Crystal	Space group	System	Theory	Remark	γ_surf [J m⁻²]
β-Y2Si2O7	C2/m	(110) surface, 10.8 Å film	GGA-PBEsol	doubtful: it includes the strain energy of another functional's geometry	1.04
beta-molybdenum monoboride	-	(001) surface, 7.7 Å slab	r2SCAN meta-GGA	doubtful: it includes the strain energy of another functional's geometry	3.58
C14 Be2V	P63/mmc	(10-10) surface, 11.3 Å film	GGA-PBE	doubtful: it includes the strain energy of another functional's geometry	3.21
In5As2Sb3	R3m, #160	(11-20) surface, 9.0 Å slab	r2SCAN meta-GGA	-	0.43